Computed values

adsorbed H<sub>2</sub> + adsorbed O → adsorbed OH + adsorbed H over Ru(10-15) / optB88-vdW//rev-vdW-DF2 (remark: not checked against measurements) / reaction energy with each species adsorbed separately: -0.29 eV
CH<sub>2</sub>NH* → CH<sub>2</sub>* + NH* on Rh(111) / rev-vdW-DF2 (remark: not checked against measurements) / reaction energy with each species adsorbed separately: -0.27 eV
the reaction H2* + Br* → HBr* + H* on Al-terminated γ-TiAl(110) / RPBE//rev-vdW-DF2 (remark: not checked against measurements) / reaction energy with each species adsorbed separately: 0.72 eV
the reaction SiH2N(CH3)2* → SiHN(CH3)2* + H* on Mo(321) / optB88-vdW//rev-vdW-DF2 (remark: not checked against measurements) / reaction energy with each species adsorbed separately: -0.52 eV
reaction cyclo[CH(SiH2)CHCHCHCH]* → (Cp)* + SiH2* on Ni/Si-terminated NiSi(010) (axes b < a < c) / RPBE//rev-vdW-DF2 (remark: not checked against measurements) / reaction energy with each species adsorbed separately: -0.44 eV
amorphous Si<sub>3</sub>N<sub>4</sub>, surface groups: 4.3 NH<sub>2</sub>/nm² + 4.3 NH/nm², reaction N-H* + MoO2Br2 → N-MoO2Br* + HBr, in-plane cell area 1.16 nm² / r²SCAN+rVV10 (remark: not checked against measurements; its edge-sharing tetrahedra may be unusually reactive; one patch of a glass that a learned potential made; the adsorbed by-product has given its proton to another atom; the slab has a lower form) / reaction energy to the adsorbed products, relative to the separated reactants: -1.47 eV / byproduct desorption energy, E<sub>des</sub>: 1.41 eV
the reaction Al(CH3)2Br* → Al(CH3)Br* + CH3* on Al/Sc-terminated Al3Sc(111) / optB88-vdW//rev-vdW-DF2 (remark: this method puts whole depositions too far uphill) / reaction energy with each species adsorbed separately: -0.09 eV
dissociation of adsorbed N<sub>2</sub>H<sub>4</sub> into 2 adsorbed NH<sub>2</sub> on Ir(111) / RPBE//rev-vdW-DF2 (remark: not checked against measurements) / reaction energy with each species adsorbed separately: -1.12 eV
a-SiO<sub>2</sub> surface at a coverage of 4.1 Si-CH<sub>3</sub> nm⁻², etch step (*O)3Si(CH3) + HF(g) + HF(g) → (*O)3SiF + CH4(g) + HF(g) (HF replacing CH3, with a second HF as the proton's relay), four-coordinate Si site, Si-O = 1.61/1.64/1.66 Å and Si-C = 1.84 Å in the initial state, 1.84 Å bond dissociates, 1.45 nm² periodic cell / rev-vdW-DF2//r²SCAN+rVV10 (remark: not checked against measurements; may include the release of crowding strain; one patch of a glass that a learned potential made; one site of one small amorphous model) / overall reaction energy (isolated reactants to isolated products): -1.55 eV / energy of the adsorbed products relative to the separated reactants: -2.04 eV / product desorption energy (total for both gas molecules): 0.48 eV
W(110) whose terrace holds 0.9 O atoms per nm², etch step *WO2 + *O → WO3(g) (the W is an adatom, and takes O from the terrace), 1.13 nm² slab cell / r²SCAN+rVV10 (remark: not checked against measurements) / overall reaction energy to the desorbed products: 7.45 eV / reaction energy with the adsorbed products as the final state: 0.90 eV / reaction energy of the product desorption step: 6.55 eV / ΔE<sub>reaction</sub> (product adsorbed, most stable form found): 0.82 eV / desorption energy of the gaseous product from its lowest adsorbed form found: 6.63 eV
the reaction SiF3I* → SiF3* + I* on Si/Ti-terminated C54-TiSi2(131) (axes a < b < c) / RPBE//rev-vdW-DF2 (remark: not checked against measurements) / reaction energy with each species adsorbed separately: -1.77 eV
decomposition CH<sub>3</sub>OH* → CH<sub>2</sub>OH* + H* over Si-terminated IrSi(011), indexed with b < a < c / optB88-vdW//rev-vdW-DF2 (remark: not checked against measurements) / reaction energy with each species adsorbed separately: 0.35 eV
TiN(111) + 1 ML O (next-layer N sites) + 1/3 ML H (on O), reaction O-H* + HfCp(NMe2)3 → O-Hf(C5H5)(NMe2)2* + HNMe2 (with further changes of bonds; HfCp(NMe2)3 = (cyclopentadienyl)tris(dimethylamido)hafnium), in-plane cell area 0.93 nm² / r²SCAN+rVV10 (remark: not checked against measurements; other bonds change too) / overall reaction energy, separated reactants to separated products: -3.31 eV
otherwise hydrogen-covered silicon (110) surface, reaction InCl3(g) → InCl2* + Cl* (dissociative adsorption) at two bonded surface atoms (bare Si and bare Si), in-plane supercell area 1.25 nm² / HSE06-D3(BJ)//r²SCAN+rVV10 with a ωB97M-V cluster correction (remark: not checked against measurements) / overall reaction energy, from the separated reactants to the product: -3.21 eV
reaction Co(tmeda)Cl* + Al(CH3)3Cl* → Co(tmeda)(CH3)Cl* + Al(CH3)2Cl* on Al/Co-terminated CoAl(110), tmeda: tetramethylethylenediamine / RPBE//rev-vdW-DF2 (remark: this method puts whole depositions too far uphill) / reaction energy with each species adsorbed separately: 0.28 eV
reaction Ni(tmeda)Cl2* + SiH3* → Ni(tmeda)Cl* + SiH3Cl* on Ni-terminated δ-Ni2Si(100) (axes b < a < c), tmeda: tetramethylethylenediamine / rev-vdW-DF2 (remark: this method puts whole depositions too far uphill) / reaction energy with each species adsorbed separately: -0.82 eV
Al(CH<sub>3</sub>)<sub>2</sub>ClI(a) → Al(CH<sub>3</sub>)<sub>2</sub>Cl(a) + I(a) on the Al-terminated (001) face of θ-CuAl<sub>2</sub> / r²SCAN+rVV10//rev-vdW-DF2 (remark: this method puts whole depositions too far uphill) / reaction energy with each species adsorbed separately: -0.29 eV
amorphous Hf2Si2O5N2, reaction Hf-N + H2O → Hf-OH + H-N of one molecule with one Hf-N bond, at one 2.08 Å bond picked for a low transition state and for a low product, with the attacked Hf bonded to 3 N and 2 O, and the leaving N to 1 Si and 2 Hf at angles of 97° and 117° to the bond / rev-vdW-DF2 on r²SCAN+rVV10 geometries (remark: the same calculation in r2SCAN+rVV10 missed its lab check on reaction energies; a learned potential made the glass; other bonds change too; the search is unsure in glasses with a metal; the attacked bond doesn't fully break) / product-state energy with the free molecule plus empty glass as the zero of energy (negative = more stable): -1.56 eV
amorphous Al<sub>2</sub>O<sub>3</sub> surface bearing 7.2 OH groups per nm², reaction [C2H5O]* + Mo(PhEt)2 → [C2H5O]Mo(PhEt)* + PhEt (Mo(PhEt)2 = bis(ethylbenzene)molybdenum) at a full inhibitor layer of ethanol (bound by EtOH + OH* → C2H5O* + H2O; 5.4 per nm²), less one molecule per cell,, in-plane cell area 1.11 nm² / rev-vdW-DF2//r²SCAN+rVV10 (remark: not checked against measurements; one patch of a glass that a learned potential made; the separated products may be too high; the slab has a lower form) / overall reaction energy, separated reactants to separated products: 2.12 eV
a-Si<sub>2</sub>N<sub>2</sub>O with mixed termination (1.7 NH<sub>2</sub> + 3.4 OH + 3.4 NH per nm²), reaction O-H* + HfCl4 → O-HfCl3* + HCl, in-plane cell area 1.18 nm² / HSE06-D3(BJ)//r²SCAN+rVV10 (remark: not checked against measurements; its edge-sharing tetrahedra may be unusually reactive; one patch of a glass that a learned potential made; the slab has a lower form) / overall reaction energy, separated reactants to separated products: -0.54 eV
Cu(111) (clean surface), reaction RuO4 → RuO4* (between the inhibitors) at a full inhibitor layer of benzotriazole (bound by benzotriazole → C6H4N3* + ½ H2; 4.7 per nm²), less one molecule per cell,, in-plane cell area 1.48 nm² / optB88-vdW//r²SCAN+rVV10 (remark: not checked against measurements; the inhibitors move aside, over an unknown barrier) / reaction energy to the adsorbed products, relative to the separated reactants: -2.16 eV
reaction Ta(CH3NCH2)(N(CH3)2)4* → Ta(N(CH3)2)4* + CH3NCH2* on Si-terminated TaSi2(10-12) / r²SCAN+rVV10//rev-vdW-DF2 (remark: this method puts whole depositions too far uphill) / reaction energy with each species adsorbed separately: -1.41 eV
hydroxylated monoclinic ZrO2(-111), with 4.5 bridging OH per nm², reaction O-H* + HfI4 → O-HfI3* + HI, 1.33 nm² cell / r²SCAN+rVV10 (remark: not checked against measurements; other bonds change too) / reaction energy to the adsorbed products, relative to the separated reactants: -2.19 eV / overall reaction energy, separated reactants to separated products: -1.61 eV / byproduct desorption energy, E<sub>des</sub>: 0.58 eV
dissociation of adsorbed CH<sub>3</sub>O into adsorbed HCHO and H on the Al/Rh-terminated RhAl(110) surface / rev-vdW-DF2 (remark: not checked against measurements) / reaction energy with each species adsorbed separately: 0.35 eV